DFT results

* Al₄B₃GaN₈ [Cm, monoclinic], neutral interstitial N, 48 atoms/cell: GW (G₀W₀@r2SCAN) theoretical maximum gap around the Fermi energy 2.630 eV, theoretical electronic gap between occupied and empty levels 2.510 eV
* MoTa₃(010) [Immm, orthorhombic], film 6.9 angstroms in thickness: r2SCAN+SOC work function 4.8 eV
* F₆IrLi(10-10) [R-3, rhombohedral], film 4.5 angstroms in thickness: HSE06 highest spin moment of any atom 1.091 μB
* Ca₂In₃Rh [R-3m, rhombohedral], neutral Ca antisite on the Rh site, 24-atom simulation cell, with respect to the elemental phases: r2SCAN (remark: doubtful: the cell, or its vacuum, may be too small for this result) energy of formation 0.8 eV
* ordered In₀.₇₅Ga₀.₂₅Se [Cm, monoclinic], isolated sheet, 1-layer: rVV10 (remark: doubtful) IP 6.0 eV
* NbRbSe₄Tl₂ [I-42m, tetragonal]: RS-DDH median photon energy of the optical transitions 5.245 eV
* CrInPd₆ [P4/mmm, tetragonal], neutral Pd antisite on the In site, 32-atom simulation cell, with respect to the elemental phases: r2SCAN energy of formation 1.7 eV
* AuIn₈La₂ [P4/mmm, tetragonal], Gd substitutional on La, substituted fraction x = 1/8: r2SCAN substitutional energy 0.4 eV
* Cu₂GeS₃(010) [Fdd2, orthorhombic], film 5.6 angstroms in thickness: PBEsol surface energy 0.5 J m-2
* Ge₃LaNi(100) [I4mm, tetragonal], film 4.4 angstroms in thickness: HISS (remark: doubtful: it includes the strain energy of another functional's geometry) surface energy 1.0 J m-2
* CoCu₄Ni(11-20) [P3m1, trigonal], film 5.0 angstroms in thickness: r2SCAN (remark: doubtful: it includes the strain energy of another functional's geometry) surface energy 2.0 J m-2
* Co3CuAl2 [P3m1], (11-20) surface, 3.9 Å film: PBEsol mean NN distance 2.367 angstrom, vertical distance between the film's topmost and bottommost nuclei 2.921 angstrom, minimum interatomic distance 2.186 angstrom
* SeTeW, isolated sheet: mTASK work function 4.4 eV
* FeGaIrTi(110) [F-43m, cubic], film 10.5 angstroms in thickness: LDA electronic density of states near the Fermi level (within about 0.2 eV) 0.674 states/eV per atom, degree of spin polarisation around E_F -44.77 %, highest spin moment of any atom 1.936 μB
* Mg2InBi [Pmmn], (100) surface, 10.5 Å film: HSE06 work function 3.6 eV
* CoIr₃Ru₃(11-20) [R3m, rhombohedral], film 4.0 angstroms in thickness: r2SCAN (remark: doubtful) electronic density of states near the Fermi level (within about 0.2 eV) 0.956 states/eV per atom, degree of spin polarisation around E_F -11.71 %, highest spin moment of any atom 2.125 μB